| formula | space group | system | method | remark | result | observed |
|---|---|---|---|---|---|---|
| intermetallic TiRu₄Al₃ | P4/mmm | - | DFT (PBEsol) | - | cell volume per atom 13 Å^3/atom | - |
| intermetallic MoCo₅Al₂ | R3̄m | - | DFT (r2SCAN) | doubtful | magnetic moment 1.0 Bohr magnetons per atom | - |
| Ti2Co3Zn | R-3m | - | BEEF-vdW | - | average DOS within approximately ±0.2 eV of the Fermi level 1.388 states/eV per atom; GH 79.54 GPa; polycrystalline Young's modulus (Hill) 206.9 GPa; elastic stiffness constant C11 294.9 GPa; elastic stiffness constant C12 102.1 GPa; elastic stiffness constant C13 118.3 GPa | - |
| YTlB₂O₆ | R3̄ | - | RPA@r²SCAN | - | formation energy from the elements -2.6 eV atom⁻¹ | - |
| SiSe₂ | P3̄m1 | +2.25% biaxial (0001) strain at constant perpendicular cell length | TASK | - | electron band mass 0.36 m_e | - |
| Zn₂HgS₂Te | Cm | - | WC | - | formation energy from the elements -0.5 eV atom⁻¹ | - |
| lanthanum cobalt platinum silicide LaCoPtSi₂ | P4/nmm | - | PBEsol+DMFT | - | largest long-lived d-shell local moment in the paramagnetic state 0.356 μ_B; largest instantaneous d-shell magnetic moment 1.414 μ_B; m*/m_band 1.466 | - |
| lead germanide PbGe₉ | I4̄m2 | - | MACE-MPA-0 (machine-learned potential) | - | cell volume per atom 25 Å^3/atom | - |
| zirconium gallium sulfide Zr₄Ga₂S | C2/m | - | PET-OMat-S (machine-learned potential) | - | bulk elastic modulus 115 GPa | - |
| Ru4NiAl5 | C2/m | -3% uniaxial strain along [010] | DFT (r2SCAN) | - | cell volume per atom 13 Å^3/atom | - |
| PbLaAgS₂Se | Cmcm | - | hybrid DFT (HSE06) | - | cell volume per atom 26 Å^3/atom | - |
| Mn2RuGa | P4/mmm | at 2 GPa | DFT (PBEsol) | - | cell volume per atom 13 Å^3/atom | - |
| rock salt GaSb | - | - | SG4 | - | formation energy from the elements 0.0 eV atom⁻¹ | GaSb (zincblende, F-43m): formation enthalpy = -44 kJ/mol (298 K) |
| C₁₀H₆S₂ | P1̄ | - | r²SCAN+D3(BJ) | doubtful | harmonic mean of the directional hole effective masses 2.819 m_e | - |
| intermetallic Ba₃Al₂In₄ | C2/m | 1.5 GPa | DFT (PBEsol) | - | average DOS within approximately ±0.2 eV of the Fermi level 0.503 states/eV per atom | - |
| VAu4 | C2/m | +1% biaxial strain in the (100) plane | DFT (r2SCAN) | - | cell volume per atom 17 Å^3/atom | - |